{"formula": "CdSbSe2Cl", "sg": "C2/m", "xc": "r²SCAN+rVV10", "hole mass in the heaviest direction [mₑ]": 3.80, "holes' distance to the next band at their edge [eV]": 0.38, "holes' least distance to the next band, among the states near their edge [eV]": 0.21, "distance from the holes' edge to the other spin's [eV]": 0.00}
{"formula": "Fe4RhSi", "sg": "P4/mmm", "xc": "r2SCAN", "shear modulus [GPa]": 104, "Young's modulus [GPa]": 267}
{"formula": "YMgAg", "sg": "P-62m", "xc": "phonons alone in r²SCAN, at 300 K", "mean free path of electrons at 300 K in r2SCAN [nm]": 5.2}
{"formula": "CuCd3InS5", "sg": "P1", "xc": "Boltzmann equation in r²SCAN", "share of the lattice thermal conductivity that is tunnelling between modes at 300 K by the Boltzmann equation in r2SCAN [%]": 2.71, "ratio of the best direction's lattice thermal conductivity to the worst's at 300 K by the Boltzmann equation in r2SCAN": 1.17, "lattice thermal conductivity in its worst direction at 300 K by the Boltzmann equation in r2SCAN [W/(m K)]": 5.76, "mean width of the phonons, as a share of their frequency, at 300 K by the Boltzmann equation in r2SCAN [%]": 1.66, "mean lattice thermal conductivity in r2SCAN at 300 K [W/(m K)]": 6.14}